Calculated properties

At the HSE06 with spin–orbit coupling level, conduction-band electrons in CuGaSeS (space group Cc) shows a Seebeck coefficient α for a doping density of 1e+18/cm³ at 300 K of -257 uV/K, a Seebeck coefficient α for a doping density of 1e+19/cm³ at 300 K of -97 uV/K and a Seebeck coefficient α for a doping density of 1e+20/cm³ at 300 K of -26 uV/K. At the HSE06 with spin–orbit coupling level, electrons in Sr7W4O19 (space group C2/m) shows a Seebeck coefficient α for a doping density of 1e+18/cm³ at 300 K of -652 uV/K, a Seebeck coefficient α for a doping density of 1e+19/cm³ at 300 K of -454 uV/K, a Seebeck coefficient α for a doping density of 1e+20/cm³ at 300 K of -255 uV/K and a Seebeck coefficient α for a doping density of 1e+21/cm³ at 300 K of -69 uV/K. At the r²SCAN with spin–orbit coupling level, free holes in SnIrS (space group P2_1/c) (remark: The undoped crystal's own electrons and holes change the coefficient by 10 μV/K or more up to 10¹⁹ per cm³ at 600 K and up to 10¹⁹ at 900 K, and the second set's often at heavier doping and lower temperature too. Those values hang on the gap, and on giving electrons and holes the same relaxation time. r2SCAN usually makes a gap too narrow. HSE06 gives these bands a gap of 0.70 eV) shows a Seebeck coefficient α for a doping density of 1e+18/cm³ at 300 K of 398 uV/K, a Seebeck coefficient α for a doping density of 1e+19/cm³ at 300 K of 210 uV/K, a Seebeck coefficient α for a doping density of 1e+20/cm³ at 300 K of 74 uV/K and a Seebeck coefficient α for a doping density of 1e+21/cm³ at 300 K of 27 uV/K. At the r²SCAN with spin–orbit coupling level, free holes in titanite-type CaGe2O5 (space group C2/c) shows a Seebeck coefficient α for a doping density of 1e+18/cm³ at 300 K of 714 uV/K, a Seebeck coefficient α for a doping density of 1e+19/cm³ at 300 K of 516 uV/K, a Seebeck coefficient α for a doping density of 1e+20/cm³ at 300 K of 319 uV/K and a Seebeck coefficient α for a doping density of 1e+21/cm³ at 300 K of 136 uV/K.